r2SCAN gives SrAgO2 [P4/mmm] a magnetic moment of 0.00 μB/atom.

r²SCAN+rVV10 predicts that Co3Ni2Zn [C2/m] has a magnetic moment of 1.05 μB/atom.

r²SCAN+rVV10 gives indium zinc sulfide (ZnIn2S4) [P21] a magnetic moment of 0.00 μB/atom.

r²SCAN+U predicts that NaCr(SO4)2 [C2/m] has a magnetic moment of 0.00 μB/atom.

PBE predicts that CaBe2N2 [Pnma] has a magnetic moment of 0.00 μB/atom.

r²SCAN+rVV10 gives Ba2SbBSe5 [P-1] a magnetic moment of 0.00 μB/atom.

r2SCAN predicts that Cu2HgTe2 [P21/c] has a magnetic moment of 0.00 μB/atom.

r2SCAN predicts that Tm4Y2S9 [P-1] (remark: 4f moments left out) has a magnetic moment of 0.00 μB/atom.

r2SCAN gives LiNi2OsO6 [Pmn21] a magnetic moment of 0.10 μB/atom.

r2SCAN predicts that Ba7Ta6S21 [C2/c] has a magnetic moment of 0.00 μB/atom.

r²SCAN+rVV10 predicts that LaGdI6 [R3] has a magnetic moment of 0.88 μB/atom.

r²SCAN+rVV10 predicts that LiLaTiO4 [P4/nmm] has a magnetic moment of 0.00 μB/atom.

r²SCAN+rVV10 predicts that LiInSi2Se6 [Cc] has a magnetic moment of 0.00 μB/atom.

r2SCAN predicts that W3CoB [Cmcm] has a magnetic moment of 0.38 μB/atom.

r2SCAN predicts that Cu4Mn5F18 [C2] has a magnetic moment of 0.78 μB/atom.

r2SCAN gives LuMgScSe4 [Imma] a magnetic moment of 0.00 μB/atom.

PBE gives Li2VCoAs2 [P-4m2] a magnetic moment of 0.00 μB/atom.

r2SCAN gives KLa2TaO6 [P21/c] a magnetic moment of 0.00 μB/atom.

r2SCAN predicts that RbMn3CrS4 [P2] has a magnetic moment of 0.00 μB/atom.

r²SCAN+rVV10 predicts that NaBiO2 [C2/c] has a magnetic moment of 0.00 μB/atom.

r²SCANh predicts that Mg2MnO3 [P-3m1] has a magnetic moment of 0.00 μB/atom.

HSE06 predicts that cubic Ba2BiTaO6 [Fm-3m] has a magnetic moment of 0.00 μB/atom.

r2SCAN gives NaPt3B [P6/mmm] a magnetic moment of 0.00 μB/atom.

r2SCAN predicts that Mn3Fe3GeAs2 [P-62m] has a magnetic moment of 0.00 μB/atom.

r2SCAN predicts that NaSmB4O8 [P21212] (remark: 4f moments left out) has a magnetic moment of 0.00 μB/atom.

r²SCANh gives MgCdS2 [I-42d] a magnetic moment of 0.00 μB/atom.

r²SCAN+U+rVV10 gives Mn5Cl8 [R-3m] a magnetic moment of 0.00 μB/atom.

r2SCAN predicts that Ca2MgP2 [Pnma] has a magnetic moment of 0.00 μB/atom.

r²SCAN+rVV10 predicts that zirconium nitride iodide (ZrNI) [P4/nmm] has a magnetic moment of 0.00 μB/atom.

r2SCAN gives MgBe2N2 [P-3m1] a magnetic moment of 0.00 μB/atom.

HSEsol gives Ca2MgSe3 [I4/mmm] a magnetic moment of 0.00 μB/atom.

HSEsol predicts that BaSnS3 [Pnma] has a magnetic moment of 0.00 μB/atom.